crystal; symmetry; case; method; result
monoclinic MgSb₂Se₄; C2/m; neutral vacant Sb site (Va_Sb), Sb-rich; r²SCAN+rVV10; defect formation energy 2.22 eV
Hf4GaN2; P63/mmc; -; r²SCAN; "modulus of rigidity 111 GPa; Young's modulus of elasticity 276 GPa"